Computed values

HfCo4Ag (F-43m), Al substituting for Co, 1 in 16 | PET-OMat-S (machine-learned potential) | substitution energy E_sub: -0.9 eV
monoclinic Pt5P2 (C2/c), (001) surface, slab thickness = 11.0 Å | HSE06 (remark: doubtful: it includes the strain energy of another functional's geometry) | surface energy per unit area: 1.6 J/m2
B2 VRu (Pm-3m), Hf substituting for V, 1 in 16 | HISS | electronic DOS in a window of about ±0.4 eV centered on the Fermi energy: 0.859 states/eV per atom
tetragonal InScYN3 (P4/nmm), (001) surface, slab thickness = 13.9 Å | HISS | ionization potential: 4.1 eV